DFT results

Calculations on calcium tantalum nitride (Ca3TaN3) in Cmcm, orthorhombic with HSE06 yield a calculated smallest direct gap of 1.19 eV.
With r2SCAN, we obtain for sodium vanadium oxide (NaVO2) in R-3m, rhombohedral a calculated band gap of 0.51 eV.